First-principles data

At the PBE level, MnLi₂O₂ (P3̄m1, No. 164) shows a density of 3.59 g/cm³, an energy above competing phases of 155 meV/atom and a cohesive energy of 4.27 eV/atom.

At the r2SCAN+D4 level, NSOF₅ (P1̄, No. 2) shows a density of 2.29 g/cm³.

At the r²SCAN level, OsLa₂KO₆ (P2₁/c, No. 14) shows a density of 6.68 g/cm³, an energy above competing phases of 38 meV/atom and a cohesive energy of 5.96 eV/atom.

According to r²SCAN, Ni₄NbAs₂ (P4₂/mnm, No. 136) has a density of 8.93 g/cm³, an energy above competing phases of 23 meV/atom, a cohesive energy of 4.74 eV/atom and a states at Fermi level of 0.74 per eV per atom.

At the r²SCAN level, IrSi2 (Fm-3m) shows a density of 9.02 g/cm³, an energy above competing phases of 58 meV/atom, a cohesive energy of 6.02 eV/atom and a states at Fermi level of 0.31 per eV per atom.

According to r²SCAN, MgBa₃S₄ (I4̄3m, No. 217) has a density of 4.30 g/cm³, an energy above competing phases of 163 meV/atom and a cohesive energy of 4.53 eV/atom.

At the PBE level, VNiRb₂Cl₆ (Fm3̄m, No. 225) shows a density of 3.36 g/cm³, a cohesive energy of 3.36 eV/atom and a states at Fermi level of 0.87 per eV per atom.

According to PBE, L12 PtPd₃ has a density of 13.91 g/cm³, an energy above competing phases of -1 meV/atom, a cohesive energy of 4.19 eV/atom and a states at Fermi level of 2.31 per eV per atom.

At the r²SCAN level, WTeO₆ (R3̄, No. 148) shows a density of 6.95 g/cm³, an energy above competing phases of 22 meV/atom and a cohesive energy of 5.01 eV/atom.

According to PBE, Ga₄V₂Er (I4/mmm, No. 139) has a density of 7.97 g/cm³, an energy above competing phases of -20 meV/atom and a states at Fermi level of 0.53 per eV per atom.

Measurements on Mg2P2O7 (monoclinic, P21/c) find a density of 3.058 g/cm³. According to r²SCAN, β-Mg2P2O7 (C2/m) has a density of 3.15 g/cm³, an energy above competing phases of -20 meV/atom and a cohesive energy of 5.50 eV/atom.

According to r²SCAN, CuFrF₃ (C2, No. 5) has a density of 6.42 g/cm³ and an energy above competing phases of 7 meV/atom.

According to r²SCAN, Al₃Co₂NaO₉ (P3̄, No. 147) has a density of 4.38 g/cm³, an energy above competing phases of 76 meV/atom, a cohesive energy of 5.38 eV/atom and a states at Fermi level of 0.27 per eV per atom.

According to r2SCAN+rVV10, RuRbCl₆ (C2/c, No. 15) has a density of 3.27 g/cm³, an energy above competing phases of -13 meV/atom and a cohesive energy of 3.10 eV/atom.

At the r²SCAN level, CuLa₂TlSe₄ (Cmcm, No. 63) shows a density of 6.19 g/cm³, an energy above competing phases of 8 meV/atom and a cohesive energy of 4.59 eV/atom.

According to r²SCAN, ZrLaAs (I4/mmm, No. 139) (nonmagnetic calculation) has a density of 6.79 g/cm³, a cohesive energy of 5.27 eV/atom and a states at Fermi level of 1.11 per eV per atom.